Compound	Symmetry	Case	Theory	avg. 1NN radial relaxation around the defect (+ outward, − inward) [Å]	Largest host-atom relaxation distance [Å]
Na$_{2}$AuSn$_{3}$	P6$_{3}$/mmc, #194	neutral antisite Au on the Na sublattice (Au$_\text{Na}$) (6-fold site), supercell of 24 atoms	r2SCAN	-0.082	0.086
ZrPdNiSn	F$\bar{4}$3m, #216	neutral vacant Sn site (Va$_\text{Sn}$), supercell of 32 atoms	r2SCAN	-0.468	1.036